DFT results

With r2SCAN+rVV10, we obtain for the band of the bend of CH bonded to two C and Ru (mixed with the Si-O stretch of OH bonded to Ru and Si; the 5th highest in wavenumber of 5 such; 6 modes per cell) at the reacting site before the step O-Ru(C5H5)* + H2O + H2O → O-Ru(OH)* + CpH + H2O (earlier: RuCp2 binds at O-H and loses Cp as CpH) on hydroxylated α-cristobalite SiO2(101) (single silanols, 4.9 OH/nm²) (cell covering 1.6 square nanometres) a relative weight of the specified vibration in the band of 72 %. Calculations on the band of the rock of CH3 bonded to Si (the 2nd highest in wavenumber of 3 such; 2 modes per cell) at the reacting site before the step O-SiMe3* + AlMe3 → O-AlMe2* + SiMe4 (earlier: SiMe3(NMe2) binds at O-H and loses NMe2 as HNMe2) on hydroxylated α-Al2O3(0001), with 15.3 bridging OH per nm² (1.4 nm² cell) with r2SCAN+rVV10 yield a relative weight of the specified vibration in the band of 58 %. Calculations on the band of the bend of OH bonded to Al and Zn (the lower in wavenumber of 2 such; one mode per cell) at the reacting site after the step O-AlCl2* + H2O → O-AlCl(OH)* + HCl (earlier: AlCl3 monomer binds at O-H and loses Cl as HCl) on amorphous InGaZnO4 with 6.9 OH/nm² (cell covering 1.2 square nanometres) with r2SCAN+rVV10 (remark: one small patch, and a learned potential made the glass; noisy force constants; the product may have lower forms) yield a relative weight of the specified vibration in the band of 64 %. Calculations on the band of the wag of H bonded to Ru and Si (the higher in wavenumber of 2 such; one mode per cell) at the reacting site before the step Cl* + SiH3* → SiH3Cl (earlier: SiH3Cl dissociates at its bond to Cl) on bare Ru(0001) (1.0 nm² cell) with r2SCAN+rVV10 yield a relative weight of the specified vibration in the band of 72 %.